Calculated properties

TASK predicts that silver monoxide (space group C2/m) has a density of states within about 0.4 eV of the Fermi level of 0.374 states/eV per atom.
DFT-LDA gives MnCo3Ga4 (space group P4/mmm) a density of states within about 0.4 eV of the Fermi level of 0.598 states/eV per atom, a spin polarisation near the Fermi level of -12.69 %, a largest spin moment on one atom of 1.927 μB, a magnetocrystalline anisotropy (positive for an easy axis) of 0.064 meV/atom, a magnetocrystalline anisotropy per volume (positive for an easy axis) of 0.886 MJ/m³ and an orbital moment of the most magnetic element of 0.049 μB.
TASK predicts that Sr2Ni2Cu2SiGe (space group P3m1) (superlattice with 1/1 periodicity) has a density of states within about 0.4 eV of the Fermi level of 0.390 states/eV per atom.
r2SCAN meta-GGA predicts that MoWCo8Pt2 (space group Pmn21) (superlattice with 2/2 periodicity) (remark: doubtful) has a density of states within about 0.4 eV of the Fermi level of 0.926 states/eV per atom, a spin polarisation near the Fermi level of -47.75 % and a largest spin moment on one atom of 1.879 μB.